Simulation summary

Li2Ti5N7 (C2/m, no. 12), (311) slab | r2SCAN | workfunction: 3.54 eV
Ba3N (P6_3/mcm, no. 193), (10-10) slab | r²SCAN+rVV10 | workfunction: 2.67 eV
SrInSn4 (Immm), (103) surface | r2SCAN | workfunction: 3.73 eV
TiW7 (P4/mmm, no. 123), (312) slab | r2SCAN | workfunction: 4.18 eV
Tc (P6_3/mmc, no. 194), (10-10) slab | r2SCAN | workfunction: 4.63 eV
Pd2H3 (R-3c, no. 167), (10-14) slab | r2SCAN | workfunction: 5.18 eV
ScCd2 (P6_222, no. 180), (0001) slab | r2SCAN | workfunction: 3.94 eV
Nb3CAs (Cmcm, no. 63), (130) slab | PBEsol | workfunction: 4.10 eV
Sc2Os3Si (P6_3/mmc, no. 194), (0001) slab | r2SCAN | workfunction: 3.25 eV
FeCoNi2 (I4/mmm, no. 139), (111) slab | r2SCAN | workfunction: 4.54 eV
ZrNb9 (P4/m, no. 83), (100) slab | r2SCAN | workfunction: 3.77 eV
Sc2BiTe (Pbcm, no. 57), (010) slab | r²SCAN+rVV10 | workfunction: 4.18 eV